Calculated properties

| Compound | Symmetry | Method | Theoretical band gap [eV] |
|---|---|---|---|
| Sr5S4Se | C2/m | PBE0-1/3 | 4.48 |